DFT results

Task: estimate the DFT-HSE06 result for the point defect Cr_{Hf} in monoclinic hafnia (charge +2, spin 1, about C1 symmetry, nucleus: O with 1 Cr at 1.76 Å and 2 Hf at 2.16 to 2.19 Å, 1.76 Å from the atom with the most spin) (remark: a lower, rearranged state exists).
Answer: isotropic part of the ¹⁷O hyperfine tensor 1.23 MHz, ¹⁷O anisotropic HFCC A_aniso (A∥ = A_iso + 2A_aniso) -6.55 MHz, ¹⁷O quadrupole coupling constant -3.46 MHz, nuclear quadrupole coupling asymmetry η 0.64, Voronoi atomic spin population ρ 0.021 electrons and l = 1 component of the spin population in the atom's PAW sphere 0.009 electrons

Task: estimate the r2SCAN on HSE06 geometries result for a vacancy of Al in α-Al2O3 (space group R-3c) (charge +2, spin 3/2, about C1 symmetry, nucleus: O with 4 Al at 1.86 to 1.98 Å, 2.3 Å from the atom with the most spin) (remark: a lower, rearranged state exists; the state is in doubt; in a test radical the isotropic part was over 25% off the all-electron value).
Answer: isotropic part of the ¹⁷O hyperfine tensor -10.4 MHz and ¹⁷O anisotropic HFCC A_aniso (A∥ = A_iso + 2A_aniso) -7.64 MHz

Q: What does PBEsol on HSE06 geometries give for the v_{Zn}–Al_{Zn} complex in zincite (zinc oxide) (charge +1, spin 1, about Cs symmetry, nucleus: O with 3 Zn at 1.89 to 1.91 Å, 3.47 Å from the atom with the most spin)?
A: The isotropic part of the ¹⁷O hyperfine tensor is -4.41 MHz, the ¹⁷O anisotropic HFCC A_aniso (A∥ = A_iso + 2A_aniso) is -8.77 MHz, the ¹⁷O quadrupole coupling constant is 1.63 MHz and the Voronoi atomic spin population ρ is 0.128 electrons.

Q: What does DD-PBE0 on HSE06 geometries give for interstitial Pt in α-quartz SiO2 (space group P3221) (charge -1, spin 1/2, about C1 symmetry, nucleus: O with 2 Si at 1.61 to 1.64 Å, 3.12 Å from the atom with the most spin) (remark: this charge is never the stable one)?
A: The isotropic part of the ¹⁷O hyperfine tensor is -37.9 MHz, the ¹⁷O anisotropic HFCC A_aniso (A∥ = A_iso + 2A_aniso) is -2.75 MHz, the ¹⁷O quadrupole coupling constant is -5.61 MHz and the Voronoi atomic spin population ρ is 0.040 electrons.

Task: estimate the PBEsol on HSE06 geometries result for N on O's site in InGaZnO4 (space group P2/m) (Ga and Zn ordered in rows, charge +1, spin 1, on the O site with 2 Ga and 2 Zn at a mean 1.99 Å, about Cs symmetry, nucleus: O with 2 Ga at 1.88 to 1.94 Å and 1 Zn at 2.05 Å, 2.83 Å from the atom with the most spin, mean of 2 alike) (remark: this charge is never the stable one).
Answer: isotropic part of the ¹⁷O hyperfine tensor -4.56 MHz, ¹⁷O anisotropic HFCC A_aniso (A∥ = A_iso + 2A_aniso) -5.71 MHz and Voronoi atomic spin population ρ 0.073 electrons

Q: What does DFT-HSE06 give for the point defect N_{O} in monoclinic gallium(III) oxide (charge +2, spin 1/2, on the O site with 3 Ga at a mean 1.91 Å, about C1 symmetry, nucleus: O with 1 N at 1.35 Å and 1 Ga at 1.96 Å, 1.35 Å from the atom with the most spin)?
A: The isotropic part of the ¹⁷O hyperfine tensor is -28.9 MHz, the ¹⁷O anisotropic HFCC A_aniso (A∥ = A_iso + 2A_aniso) is -43.6 MHz, the ¹⁷O quadrupole coupling constant is -11.2 MHz, the nuclear quadrupole coupling asymmetry η is 0.19, the Voronoi atomic spin population ρ is 0.239 electrons and the site-projected net spin of s character (PAW sphere) is 0.005 electrons.

Q: What does PBEsol on HSE06 geometries give for the point defect Fe_{Si} in Si2N2O (disilicon dinitride oxide) (space group Cmc21) (charge 0, spin 2, about C1 symmetry, nucleus: O with 1 Si at 1.62 Å and 1 Fe at 1.77 Å, 1.77 Å from the atom with the most spin)?
A: The isotropic part of the ¹⁷O hyperfine tensor is -7.67 MHz, the ¹⁷O anisotropic HFCC A_aniso (A∥ = A_iso + 2A_aniso) is 3.64 MHz, the ¹⁷O quadrupole coupling constant is -4.13 MHz and the Voronoi atomic spin population ρ is 0.172 electrons.

Task: estimate the r2SCAN on HSE06 geometries result for the point defect v_{O} in hafnon (hafnium silicate) (charge -3, spin 1/2, about Cs symmetry, nucleus: O with 1 Si at 1.62 Å and 2 Hf at 2.16 to 2.17 Å, 3.69 Å from the atom with the most spin, mean of 2 alike) (remark: the state is in doubt; in a test radical the isotropic part was over 25% off the all-electron value).
Answer: isotropic part of the ¹⁷O hyperfine tensor -20.0 MHz and ¹⁷O anisotropic HFCC A_aniso (A∥ = A_iso + 2A_aniso) -2.75 MHz